crystal & space group & method & complexity factor of the holes in HSE06 & hole mass in HSE06, in the lightest direction [mₑ] & hole mass in HSE06, in the heaviest direction [mₑ] & least vertical distance from the holes' band to the next, near its edge, in HSE06 [eV] & assured complexity factor of the holes in HSE06 & assured density-of-states mass of the holes in HSE06 [mₑ] \\
\hline
Be2CdTe4Zn & Pmn21 & HSE06 hybrid DFT & 1.0 & 0.22 & 0.83 & 0.13 & 1.0 & 0.41 \\
BeCdS2 & I-42d & HSE06 hybrid DFT & 1.0 & 0.73 & 0.89 & 0.07 & 1.0 & 0.85 \\
Ag2CdGeSe3Te & Cm & HSE06 hybrid DFT & 1.3 & 0.19 & 2.76 & 0.16 & 1.3 & 0.52 \\
TlGeCl3 & P212121 & HSE06 hybrid DFT & 1.7 & 0.49 & 4.81 & 0.38 & 1.7 & 1.49 \\
zinc-blende silicon carbide & - & HSE06 hybrid DFT & 8.4 & 0.68 & 0.68 & 0.00 & 8.4 & 2.83 \\
AlIn2P3 & Cmc21 & HSE06 hybrid DFT & 0.9 & 0.65 & 1.13 & 0.05 & 0.9 & 0.72 \\
chalcopyrite silver aluminum disulfide & - & HSE06 hybrid DFT & 5.3 & 1.69 & 2.58 & 0.23 & 1.7 & 2.35 \\
Al2In3P5 & Imm2 & HSE06 hybrid DFT & 2.4 & 0.19 & 7.79 & 0.06 & 2.4 & 0.75 \\